Na2AgF3 [Immm] was studied in r2SCAN, where its average electron effective mass equals 0.56 m0.
Within HSE06, IrAl₅ [Pmmm] (+0.8% biaxial strain parallel to (010)) is found to have a density of electronic states g(E) within roughly 0.2 eV on either side of the Fermi level of 0.309 states/eV per atom, a strain energy of 0.876 meV atom⁻¹ and an avg. in-plane stress (+ = tension) of 1.479 GPa.
Within MACE-MPA-0 (machine-learned potential), Mg₂AlIn₃O₈ [R-3m] is found to have a bulk modulus K of 140 GPa.
In₂Ga₂SeS₃ [Pm] was studied in PBEsol, where its computed bandgap energy equals 0.6 eV.
RbAlC₂O₆ [R-3] was studied in HSE06, where its computed smallest valence-to-conduction band gap at the same k-point equals 6.949 eV.
Within HSE06, PbB₂Se₂S₂ [C2] is found to have a computed bandgap energy of 2.9 eV.
ScTi2TaO8 [I-4m2] was studied in r2SCAN+D3(BJ)-ATM, where its computed bandgap energy equals 3.2 eV.
Cd₂HgZnTe₃S [Pmm2] was studied in PBEsol, where its polycrystalline shear modulus in the Voigt-Reuss-Hill approximation equals 16.46 GPa, its Young's modulus (Voigt–Reuss–Hill average) equals 44.12 GPa, its maximum zone-centre vibrational frequency of the computational cell equals 254.1 cm-1, its Poisson's ratio (Voigt–Reuss–Hill average) equals 0.341, its longitudinal wave velocity of the polycrystalline aggregate equals 3.290 km/s and its transverse wave speed c_T in a polycrystalline solid equals 1.618 km/s.
Within r2SCAN, AlGaSb₂O₈ [P2] is found to have a calculated density of 6.303 g/cm3, an average nearest-neighbor distance ⟨d_NN⟩ of 1.932 Å, a length of lattice vector a of 4.502 Å, a cell length b of 5.505 Å, a cell length c of 4.978 Å and an angle between the a and c axes of the conventional cell of 90.23 °.
Within r2SCAN+D3(BJ), HfSeTe [P3m1] (+1% biaxial strain parallel to (0001)) is found to have a lowest optical-branch frequency at the BZ center (negative for an imaginary mode) of 91.28 cm-1.
Within r2SCAN, rubidium hydride (RbH) [R3m] (remark: without LO-TO splitting) is found to have a highest phonon wavenumber at q = 0 (without LO–TO splitting) of 767 cm-1.
Within PET-OMat-S+D3(BJ) (machine-learned potential), chalcostibite copper antimony disulfide [Pnma] (ε_biax = -2.4% in the (001) plane, all other strains zero) is found to have a lowest optical-branch frequency at the BZ center (negative for an imaginary mode) of 22.01 cm-1.
CaCdSn₃O₈ [Cm] was studied in r2SCAN (remark: without LO-TO splitting), where its highest phonon wavenumber at q = 0 (without LO–TO splitting) equals 637 cm-1.
Within PBEsol, YScIn₂N₄ [I4/mmm] (pressure: 16 GPa) is found to have a lowest optical-branch frequency at the BZ center (negative for an imaginary mode) of 123.3 cm-1.
Within PET-OMat-S (machine-learned potential), NiRhF₆ [R-3] (-1.2% biaxial strain parallel to (0001)) is found to have a lowest optical-branch frequency at the BZ center (negative for an imaginary mode) of 133.4 cm-1.
Ni₂PdCu₃P₆ [R-3] was studied in PBEsol, where its bulk modulus K equals 144 GPa.
CaCu₃ [R-3m] was studied in PBEsol, where its formation energy per atom equals -0.1 eV atom⁻¹.
Within optB86b-vdW, TiW₂C₂ [Immm] is found to have a computed bandgap energy of 0.0 eV.
rocksalt magnesium selenide (+1.2% [001] uniaxial strain) was studied in PBEsol, where its volume equals 20 Å³ per atom.
Within LAK, MgPtPd₂ [P4/mmm] (-1% biaxial strain parallel to (001)) is found to have a density of electronic states g(E) within roughly 0.2 eV on either side of the Fermi level of 0.925 states/eV per atom and a mean Fermi speed of 3.890 10⁵ m/s.
Within MACE-MPA-0 (machine-learned potential), Zr5Zn [P4/mmm] is found to have a C44 of 53.51 GPa, a Poisson's ratio (Voigt–Reuss–Hill average) of 0.372, a longitudinal wave velocity of the polycrystalline aggregate of 4.342 km/s, a transverse wave speed c_T in a polycrystalline solid of 1.958 km/s and a Debye temperature from elastic wave velocities of 235.3 K.
Within r2SCAN, Pd₃ZnO₆ [Cmmm] (remark: without LO-TO splitting) is found to have a highest phonon wavenumber at q = 0 (without LO–TO splitting) of 732 cm-1.
argutite (germanium dioxide) (-0.8% [001] uniaxial strain) was studied in r2SCAN, where its strain energy equals 0.921 meV atom⁻¹ and its stress along the uniaxial loading direction (positive for tension) equals -3.732 GPa.
ScGeSbTe₄ [R3m] (+3% biaxial strain parallel to (0001)) was studied in r2SCAN+rVV10, where its computed bandgap energy equals 0.2 eV.